O vacancy with added H near the amorphous HfO2/amorphous InGaZnO4 interface, z = 1.0 Å into amorphous InGaZnO4, with z = 0 at interface 1 | HSE06 hybrid DFT (remark: one site in one model) | integrated spin density in charge state 0: 1 μB | shortest bond length of the H atom, to In, charge state 0: 1.879 Å | IAO charge of the H atom, charge state 0: -0.27 e | maximum on-site spin moment from Hirshfeld partitioning, on In, charge state 0: 0.37 μB
the gas-phase dissociative ionization e⁻ + P(O)H2 → PH2 + O⁺ + 2 e⁻ | B2GP-PLYP-D3(BJ)//ωB97X-D3(BJ) (remark: not checked against measurements) | thermochemical threshold Eth(0 K): 18.23 eV
Si4O5N2/Si(001), N vacancy (charge 0; spin moment 1 μB; 1.0 Å into the amorphous Si4O5N2 from the interface; nearest its centre are O at 0.4 Å, Si at 1.7 Å and Si at 2.0 Å) in a stack | PBEsol on HSE06 geometries (remark: atoms' shifts narrowly missed their lab check; one small model of the interface; atoms move off their sites) | initial-state contribution to the defect-induced O 1s binding-energy shift of an atom 0.4 Å from the defect's center: 0.09 eV | initial-state contribution to the defect-induced Si 2p binding-energy shift of an atom 1.7 Å from the defect's center: 0.24 eV | initial-state contribution to the defect-induced Si 2p binding-energy shift of an atom 2.0 Å from the defect's center: 0.07 eV | initial-state contribution to the defect-induced Si 2p binding-energy shift of an atom 2.4 Å from the defect's center: -1.06 eV | initial-state contribution to the defect-induced O 1s binding-energy shift of an atom 2.6 Å from the defect's center: 0.11 eV | initial-state contribution to the defect-induced O 1s binding-energy shift of an atom 2.7 Å from the defect's center: 0.24 eV
elemental silicon, Se–O complex (Se_Si–O_i), M_tot = 0 μ_B at q = +2, M_tot = 1 μ_B at q = +1 | HISS (remark: such values missed their lab check) | Eem^vert (e⁻ capture, initial q = +2): 0.52 eV | vertical photoionization energy for electron emission from charge state +1: 0.82 eV | vertical optical emission energy, defect to valence band, charge +1 before capture: 0.60 eV | vertical optical ionization energy, hole to the valence band, initial charge state +2: 0.90 eV
tetragonal (P42/nmc) HfO2:Gd with Gd at a cation-site fraction of 6.25% and compensating V_O at an O-site fraction of 1.56%, zero stress, one Hf30Gd2O63 special quasirandom structure (SQS) | r2SCAN+rVV10 | unit-cell volume per cation site: 33.21 Å3
1T-hafnium(IV) sulfide, In dopant on a Hf site (InHf) | r2SCAN+rVV10 (remark: this charge state isn't settled) | distance between In and its nearest neighbor S in the 0 charge state: 2.55 Å | Δr(In) from the lattice site, q = 0: 0.16 Å
InGaZnO4 quenched into the amorphous state at 270 K ps⁻¹, Ga atom (bonded to 4 O at 1.81 to 1.89 Å), quenched sample no. 5, free of defects | r2SCAN with semicore states (remark: such values missed their lab check; a learned potential made the glass) | ⁷¹Ga quadrupole coupling constant (C_Q): -22.2 MHz
amorphous oxide with a metal composition of In:Ga:Zn = 5:1:3, O atom (bonded to 2 In and 2 Zn; 2.99 Å from the defect) at an O vacancy (charge +2; the missing O was bonded to 2 In and 2 Zn; nearest metals Zn at 2.3 Å, In at 2.6 Å, Zn at 2.8 Å, In at 2.8 Å and Ga at 3.1 Å) | r2SCAN meta-GGA (remark: such values missed their lab check; a learned potential made the glass; includes a lasting rearrangement of the glass; the sign means little, as η is near 1) | ¹⁷O quadrupolar coupling constant C_Q: 2.02 MHz | asymmetry parameter η of the electric field gradient tensor: 0.92
α-cristobalite SiO2(101) with 4.9 single silanols per nm², Si atom (in C3H8ClOSi; bonded to O, C and Cl, and to O of the surface) of the adsorbed product of the step O-Si(nPr)Cl2* + H2O → O-Si(nPr)Cl(OH)* + HCl (earlier: Si(nPr)Cl3 binds at O-H and loses Cl as HCl), coverage 0.61 per nm² | r2SCAN ΔSCF on r2SCAN+rVV10 geometries (remark: not checked against measurements; the product may have lower forms) | core-level Si 2p3/2 binding-energy shift (relative to Si bonded to C and 3 Cl in gaseous Si(nPr)Cl3): -0.91 eV | initial-state part of the Si 2p3/2 shift (relative to Si bonded to C and 3 Cl in gaseous Si(nPr)Cl3): -0.66 eV | final-state (screening) part of the Si 2p3/2 shift (relative to Si bonded to C and 3 Cl in gaseous Si(nPr)Cl3): -0.25 eV
reaction Al(Me-amd)I* → AlI* + Me-amd* on Al-terminated θ-CuAl2(001), Me-amd: N,N'-dimethylacetamidinate | RPBE//rev-vdW-DF2 | activation energy from the adsorbed reactant: 0.24 eV
surface-hydroxylated m-HfO2(-111) (2.3 OH_t and 2.3 OH_br per nm²), Si atom (in Cl5Si2; bonded to 2 Cl and Si, and to 2 O of the surface) of the adsorbed product of the step O-H* + Si2Cl6 → O-Si(SiCl3)Cl2* + HCl (SiCl3 = trichlorosilyl), at a coverage of 0.76/nm² | PBEsol ΔSCF on r2SCAN+rVV10 geometries (remark: not checked against measurements; the product may have lower forms) | Si 2p3/2 binding energy shift relative to Si bonded to 3 Cl and Si in gas-phase Si2Cl6: -2.36 eV
one O atom in Cu(100) (substitutional site, top surface layer), O displaced from the lattice site after relaxation | BEEF-vdW on rescaled rev-vdW-DF2 geometries (remark: the same calculation in rev-vdW-DF2 missed its lab check on pure metals) | O-for-Cu substitutional energy with μ(O) = E(H2O, gas) − E(H2, gas) and μ(Cu) = E(solid Cu) per atom: 0.94 eV | segregation energy relative to the equivalent site 5.4 Å below the surface (negative if this site is favored): -1.63 eV
S⁻ + RhS dissociation channel of isolated RhS2⁻ | ωB97M-V//ωB97X-D3(BJ) (remark: not checked against measurements; unsure, as CCSD(T) disagrees; a ground state's spin is unsure; spin-contaminated; lacks the spin-orbit correction) | 0 K dissociation energy: 3.68 eV
first activated complex formed when an aqueous HF2⁻ ion breaks the germanium–silicon bond of the SiGe model compound Ge(SiH3)(OH)2-SiH3, no further explicit waters, etchant at 1 mol/L, associative path; at this point: Ge-F forms | B3LYP-D4/C-PCM | interatomic distance r(Ge-Si) for the bond to the departing group: 2.400 Å | absolute value of the imaginary frequency: 70 cm^-1 | forming Ge–F bond distance: 2.692 Å | angle between the forming bond and the leaving-group bond: 79 deg
PbTaSe2 [P-6m2], r2SCAN structure | PBEsol + Boltzmann transport with a constant mean free path (remark: not checked against measurements; the lattice has imaginary phonons at 295 K in one or more functionals) | transverse orbital magnetoresistance Δρ/ρ at Bλ = 100 T nm (averaged over three axes): 0.56 % | transverse orbital magnetoresistance Δρ/ρ at Bλ = 1000 T nm (averaged over three axes): 20 % | orbital Δρ∥/ρ0 averaged over three axes at Bℓ = 100 T·nm: 0.15 % | orbital Δρ∥/ρ0 averaged over three axes at Bℓ = 1000 T·nm: 2.0 %
acetic acid adsorbed on 4H-SiC(0001), with one OH on each top Si atom, molecular adsorption, coverage 1.02 nm⁻² | ωB97M-V//r2SCAN+rVV10 (remark: not checked against measurements; an idealized termination) | binding energy to the surface (negative if bound): -0.61 eV
HCO on Rh(111) with 3.0 preadsorbed CH2CHCH2 per nm², simulation cell of 1.01 nm² in the surface plane | rev-vdW-DF2 | Bader charge on the adsorbate (net): -0.47 e | change in surface work function after adsorption: 0.13 eV | highest-frequency harmonic mode of the adsorbate: 2829 cm^-1
cadmium-doped ZrO2 in the polar Pca2_1 phase, Cd on 3.12% of cation sites with compensating V_O on 1.56% of O sites, stress-free, one Zr31CdO63 SQS, monodomain, 1 = long axis, 3 = polarization direction with fluorite as the nonpolar reference | r2SCAN meta-GGA (remark: not checked against measurements) | elastic stiffness C11: 342 GPa | elastic stiffness C22: 370 GPa | elastic stiffness C33: 372 GPa | elastic stiffness C23: 125 GPa | elastic stiffness C13: 105 GPa | elastic stiffness C12: 134 GPa
gas-phase dissociative ionization e⁻ + Ta(O)Me2 → TaMe2 + O⁺ + 2 e⁻ | B2GP-PLYP-D3(BJ)//ωB97X-D3(BJ) (remark: not checked against measurements; spin-contaminated) | thermochemical threshold Eth(0 K): 22.11 eV
gaseous In(vinyl)3, name: trivinylindium | ωB97M-V without VV10//ωB97X-D3(BJ) (remark: not checked against measurements) | static isotropic electronic polarizability α_iso: 16.8 Å3
pristine amorphous Al2O3, reaction Hf(NEtMe)4 → Hf(NEtMe)3* + NEtMe* (Hf(NEtMe)4 = tetrakis(ethylmethylamido)hafnium), lateral cell area: 1.11 nm² | r2SCAN+rVV10 (remark: this method missed its lab check on barriers; an unconfirmed saddle; crowded by its periodic images; includes a rearrangement of the surface; one patch of a glass that a learned potential made) | activation energy from the adsorbed state: 1.25 eV
titanium disilicide [Cmcm], H in an interstitial position (H_i), in equilibrium with H2 at 1 bar, compound phases excluded | r2SCAN+rVV10 on rescaled r2SCAN geometries (remark: not checked against measurements) | log₁₀ solubility of H (H/host atomic ratio) at 100 °C: -18.6 | log₁₀ solubility of H (H/host atomic ratio) at 400 °C: -11.8 | log₁₀ solubility of H (H/host atomic ratio) at 800 °C: -8.6
calcium-doped Hf0.5Zr0.5O2 in the polar Pca2_1 phase, Ca on 3.12% of cation sites with compensating V_O on 1.56% of O sites, (001) thin film, in-plane biaxial strain 0%, one Zr16Hf15CaO63 quasirandom supercell, homogeneous ferroelectric switching along the Pbcm path in which O²⁻ penetrates the cation planes | r2SCAN+rVV10 | average anion displacement relative to the cations: 0.701 Å | path-averaged effective charge of an anion: -2.01 e
aqueous cleavage of the Si-O bond of SiF3-OB(OH)3⁻ (a cluster model of borosilicate glass) by water, pure water, 3 explicit water molecules added, via the associative pathway | ωB97M-V/SMD//B3LYP-D4 (remark: this method missed its lab check) | ΔEel(separated reactants → reactant complex): -39.0 kJ/mol | electronic energy of transition state 1 (silicon–oxygen bond formation) referenced to the infinitely separated reactants: -33.8 kJ/mol | electronic energy ΔE of the first intermediate (an adduct) with the separated reactants as zero: -40.0 kJ/mol | second-step (H transfer) transition-state electronic energy relative to the reactants at infinite separation: -30.3 kJ/mol | electronic energy of the adduct intermediate IM2 with respect to the separated reactants: -66.4 kJ/mol | ΔE(TS3, H transfer) relative to isolated reactants: -35.8 kJ/mol